First-principles data

With rev-vdW-DF2, we obtain for InB3N2P2 [Pmm2] (+3% biaxial strain in the (010) plane) (remark: doubtful: the gap is so narrow that the bands may be crossed or inverted) a calculated band gap of 0.1 eV.

With HSE06 hybrid DFT, we obtain for PdNiGe2 [P2_1/m] (under an applied pressure of 3 GPa) a calculated band gap of 0.0 eV.

Calculations on C8H8BrNO2 [P2_1] (under an applied pressure of 1 GPa) with rVV10 yield a calculated band gap of 2.2 eV.

Calculations on Mg2AlSi2 [Immm] (uniaxial strain ε = -0.8% along [010]) with N12-SX yield a calculated band gap of 0.0 eV.

With GW (G0W0 from PBE), we obtain for CsAlAsH [P3m1] a calculated band gap of 2.7 eV.

With evGW0@r²SCAN, we obtain for Tl2MnSnTe4 [I-42m] (-1% (001) biaxial strain) a calculated band gap of 1.0 eV.

Calculations on hemusite (Cu6SnMoS8) (under an applied pressure of 2 GPa) with LC-ωPBE yield a calculated band gap of 6.4 eV.

Calculations on Ta2Ru4NiIr [P4/mmm] with TM yield a calculated band gap of 0.0 eV.

With MS0, we obtain for SrAg2Sn3 [P6/mmm] a calculated band gap of 0.0 eV.

Calculations on FeNiB2 [Imma] with DFT (PBEsol) yield a calculated band gap of 0.0 eV.

With HISS, we obtain for TaPt2Se3Te3 [Cm] (under an applied pressure of 2 GPa) a calculated band gap of 0.0 eV.

With HISS, we obtain for Pt2NiAgCo8 [P2/m] (uniaxial strain ε = -1% along [010]) a calculated band gap of 0.0 eV.